First-principles data

oxygen-vacancy–nitrogen complex near the interface of m-HfO2(001) grown on a-SiO2, in the amorphous SiO2, 0.6 Å away from interface 1 / TASK (remark: one site in one model; a metastable level in HSE06; the same calculation in HSE06 missed its lab check) / height of the 0/-1 charge-state transition level above the valence band maximum of monoclinic HfO2: 1.52 eV